Calculated properties

[HSE06 on r²SCAN geometries] non-crystalline InGaZnO4, O atom (neighbours Ga at 1.78 Å (which has 3 O), Ga at 1.89 Å (6 O), Zn at 1.95 Å (4 O); 3.06 Å from the defect) at an O vacancy (charge +1; the missing O was bonded to 2 Ga and 1 Zn; nearest metals Ga at 1.7 Å, Ga at 1.8 Å, Zn at 2.0 Å, In at 3.7 Å and Zn at 3.8 Å) (remark: not checked against measurements; a learned potential made the glass; this form is never the stable one in HSE06): isotropic ¹⁷O hyperfine coupling = -34.1 MHz, principal ¹⁷O hyperfine value (smallest in size) = -24.3 MHz, principal ¹⁷O hyperfine value (middle in size) = -24.5 MHz, principal ¹⁷O hyperfine value (largest in size) = -53.3 MHz